Computed values

According to harmonic transition-state theory on RPBE//rev-vdW-DF2, the reaction Ru(EtCp)(dmpd)* → Ru(CH3C(CH)CHC(CH2)CH3)(EtCp)* + H* on Ru(10-15) precovered with 11.8 H per nm² (1.69 nm² cell, dmpd: 2,4-dimethylpentadienyl) (remark: may be too fast, as any rise to the separated fragments isn't counted) has a log₁₀ of the reaction probability per gas-surface collision at 300 °C, without blocking by the layer of -7.4.
At the harmonic transition-state theory on r²SCAN+rVV10//rev-vdW-DF2 level, the reaction Mo(CH2CHCH2)Cp(CO)2* → Mo(CH2CHCH2)(CO)2* + (Cp)* on Mo(321) precovered with 10.8 O per nm² (periodic surface cell of 1.67 square nanometres) (remark: the same calculation in rev-vdW-DF2 missed its lab check on clean surfaces' barriers; the barrier may be far too high, as the path may not begin at the reactant's lowest pose; the layer rearranges into a higher form than its reference, and a lower one may exist; the path may rise further; any barrier to entering the layer is left out; only an estimate, as no saddle converged; may be too fast, as any rise to the separated fragments isn't counted) shows a log₁₀ of the reaction probability per gas-surface collision at 300 °C, without blocking by the layer of -7.5.